DFT results

Crystal, Case, Method, Remark, BE(F 1s) relative to E_vac of the surface prior to adsorption (single-line experimental calibration) [eV]
AlN(0001) slab with three F adatoms per four first-layer Al atoms, "surface F atom (bonded to Al; 0.2 Å below the adsorbate-free surface's top heavy atom; one of 3 alike) beside intact adsorbed H2O, adsorbate coverage of 1.00 per nm²", PBEsol ΔSCF on r²SCAN+rVV10 geometries, "its lab check passed, but had no case like this; the slab has an unscreened polarization field; the slab's own field lowers the top's lines by roughly 0.55 eV against the substrate's; a bond of the surface opens", 690.79
amorphous Si3N4 with 4.3 F and 4.3 NH per nm², "F atom (in F5W; bonded to W; one of 5 alike) of reacted WF6 (split into F5W (on N) and F (on Si)), coverage 0.86 per nm²", HSE06 ΔSCF on r²SCAN+rVV10 geometries, "its lab check passed, but had no case like this; one small patch, and a learned potential made the glass; the surface is metastable, as it has a lower form; other products may be lower; less sure, as electrons probably drifted into a level that the hole pulls down", 690.75
fluorinated (001)-oriented m-HfO2 slab with 7.6 bridge-bonded F atoms per nm², "F atom (bonded to C, and to Hf of the surface) of intact adsorbed CHF3, adsorbate coverage of 0.95 per nm²", r²SCAN ΔSCF on r²SCAN+rVV10 geometries, "its lab check passed, but had no case like this; one of several forms of this termination; the surface is metastable, as it has a lower form", 693.90
Si(111) slab with every first-layer Si singly terminated by F, "surface F atom (bonded to B of the adsorbate; 2.7 Å above the adsorbate-free surface's top heavy atom) beside reacted BCl3 (split into BCl2F (with F from the slab, with no bond to the surface) and Cl (on Si)), adsorbate coverage of 0.87 per nm²", HSE06 ΔSCF on r²SCAN+rVV10 geometries, "its lab check passed, but had no case like this; an idealized termination; other products may be lower", 693.07
wurtzite ZnO(10-10) fluorinated to 11.9 F/nm², "F atom (bonded to Mo, and to Zn of the surface; one of 2 alike) of intact adsorbed MoF6, adsorbate coverage of 0.75 per nm²", PBEsol ΔSCF on r²SCAN+rVV10 geometries, "its lab check passed, but had no case like this; the surface is metastable, as it has a lower form; partly dissociated, with a bond stretched by over 18%; at best metastable, as a reacted form is lower; a bond of the surface opens", 691.45
"Si0.5Ge0.5(100), with OH on each dimer's Si and H on its Ge, on alternate sides of the row", "F atom (in F4S, which has no bond to the surface; bonded to S; one of 2 alike) of reacted SF6 (split into F4S (with no bond to the surface) and 2 × F (on Si)), coverage 0.82 per nm²", PBEsol ΔSCF on r²SCAN+rVV10 geometries, "its lab check passed, but had no case like this; one random arrangement of the alloy; other products may be lower; less sure, as electrons probably drifted into a level that the hole pulls down", 692.64